First-principles data

Q: What does SevenNet-l3i5 (machine-learned potential) give for a neutral Se vacancy defect (v$_{\mathrm{Se}}$) in shandite-type Pd$_{3}$Pb$_{2}$Se$_{2}$ (28-atom host supercell, chemical potentials taken from the elemental phases)?
A: The energy of formation is 1.85 eV.

Task: estimate the AM05 result for a neutral Sn-on-Ag antisite in LaAg4Sn in F-43m (24-atom cell, from the pure elements) (remark: doubtful: it includes the strain energy of another functional's geometry).
Answer: energy of formation 0.17 eV

Q: What does r2SCAN give for a neutral Ga vacancy (site 6 of 6) in Ga6Al2N5P3 in Pm (32-atom cell, from the pure elements) (remark: doubtful)?
A: The energy of formation is 3.26 eV.

Task: estimate the HSE06 result for neutral Sb on the Sc site (Sb$_{\mathrm{Sc}}$) in ScPd$_{6}$Sb in P4/mmm, no. 123 (32-atom host supercell, chemical potentials taken from the elemental phases) (remark: doubtful: it includes the strain energy of another functional's geometry).
Answer: energy of formation 1.85 eV